DFT results

With HSE06, we obtain for Rb3TlRe4Se10 (R3, No. 146) a calculated band gap of 1.82 eV.

With r2SCAN, we obtain for CaLaSiI3 (P-3m1, No. 164) a formation energy of -1.56 eV per atom.

With DD-RSH-CAM with spin-orbit coupling, we obtain for Cd2SiTe2Se2 (C2) a calculated band gap of 1.79 eV.

Calculations on Ti2MoC2N (P63/mmc, No. 194) (spin-orbit: if heavy) with r2SCAN yield a logarithmic mean energy of the phonons that couple in r2SCAN, with any correction for spin-orbit coupling of 33.0 meV, a London penetration depth without defects in r2SCAN, with any correction for spin-orbit coupling of 82 nm, a coherence length without defects in r2SCAN, with any correction for spin-orbit coupling of 10 nm, a spread of the superconducting gap over the Fermi surface in r2SCAN, with any correction for spin-orbit coupling of 43 % and a product of λ and the phonons' mean square energy in r2SCAN, with any correction for spin-orbit coupling of 1657 meV².

With r2SCAN with independent particles and HSE06's gap, we obtain for ordered Hf0.3Ti0.7O2 (P2/c, No. 13) (gap: HSE06, wavelength: 589, thickness: 500) a spread of the onset of absorption between polarisations of 0.10 eV, an absorption coefficient at 589 nm of 0.00 per μm, a limiting solar efficiency of a film 500 nm thick of 0.0 %, an electronic permittivity by independent particles of 5.22 and a Abbe number of 24.3.

Calculations on Cu2AuNbTe4 (P-42m, No. 111) with r2SCAN yield an electronic permittivity by r2SCAN of 9.78.

Calculations on NaBiW2O8 (I-4) with r2SCAN+rVV10 yield a bulk modulus of 84 GPa.

With r2SCAN, from the optical spectrum, we obtain for Pd3Pb2S2 (R-3m, No. 166) a plasma energy of the free electrons of 1.77 eV.

Calculations on Sc2SeS (P-6m2) with r2SCAN yield a bulk modulus of 95 GPa.

Calculations on Ge2O3 (R-3c, No. 167) with G0W0 with spin-orbit coupling yield a calculated band gap of 4.62 eV.

Calculations on claudetite I (arsenic trioxide) with r2SCAN+D4 yield a formation energy of -1.29 eV per atom. When it is measured, the formation enthalpy is -313 kcal/mol for As4O6 (monoclinic, 298 K).

Calculations on Cd2InAsS2 (Pmn21, No. 31) with HSE06 yield a calculated least direct gap of 0.88 eV, a calculated band gap with spin-orbit coupling of 0.86 eV, a density of 5.00 g/cm³ and an energy above competing phases of 17 meV/atom.